Within hybrid DFT (HSE06), SrPd4B (Pnma) (relaxed using the r2SCAN functional, b the shortest axis and c the longest) is found to have a resistivity–mean free path product for transport along a, constant-λ approximation of 15.7 ×10⁻¹⁶ Ω m², a ρ₀λ product along b (constant mean free path approximation) of 27.6 ×10⁻¹⁶ Ω m², a (ρ₀λ)_c, constant mean free path of 43.8 ×10⁻¹⁶ Ω m² and a resistivity-mean free path product ρλ in the constant-λ approximation (from the orientationally averaged conductivity) of 24.4 ×10⁻¹⁶ Ω m².